Simulation summary

Compound & System & Functional & Remark & Shortest Co-Ti distance from the solute [Å] & Shortest Co-Mo distance from the solute [Å] & Bader charge of the Co solute [e] & Hirshfeld magnetic moment of the Co solute [μB] & Voronoi volume of the Co solute [Å³] \\
\hline
Co at the coincidence-site interface joining Mo(001) to TiN(001) & most favorable segregation site, 1 solute per 0.79 nm², supercell with 8:9 surface cells, rotation angle 45°, in-plane strains in TiN of -0.7% and -0.7% & r2SCAN meta-GGA & an idealized interface, with no sites tried inside the TiN & 2.27 & 2.58 & -0.86 & 0.00 & 14.0 \\